Computed values

interstitial H at the interfaces of Si₃N₄ on both polar surfaces of Al₀.₂₅Ga₀.₇₅N, 1.7 Å into the amorphous Si3N4 from interface 1, the metal face, (0001), of Al0.25Ga0.75N against Si3N4, bonded to 1 N at charge +1, bonded to 1 Ga at charge -1 / HSE06 (remark: one site in one model; a metastable level; the defect moves or rebonds away from this site; the H stays a proton, with its electrons on the stack's own atoms; this method missed its lab check) / trap energy ET − EV for the +1/0 transition, with respect to the Al₀.₂₅Ga₀.₇₅N valence band 3.54 eV / (+1/0) charge transition level below the CBM of Al₀.₂₅Ga₀.₇₅N 0.18 eV / +1/0 CTL referenced to the VBM of amorphous Si₃N₄ 2.88 eV / separation between the amorphous Si₃N₄ conduction-band edge and the +1/0 trap level, EC − Et 1.57 eV